Computed values

Nb4V3MoCr16 (P-43m) by r2SCAN -> volume 13 Å³ per atom